| Formula | Symmetry | Theory | Result |
|---|---|---|---|
| orthorhombic In5N2PAs2 | #44 | PBEsol | density of states within about 0.4 eV of the Fermi energy 0.056 states/eV per atom; G_H 32.52 GPa; VRH Young's modulus 85.30 GPa; Hill-averaged Poisson ratio 0.311; Vickers hardness H_V from an empirical formula 4.911 GPa; polycrystalline longitudinal sound velocity 4.452 km/s |
| tetragonal VAu | #123 | HISS | density of states within about 0.4 eV of the Fermi energy 0.493 states/eV per atom; highest Gamma-point phonon wavenumber of the calculated cell 250.6 1/cm |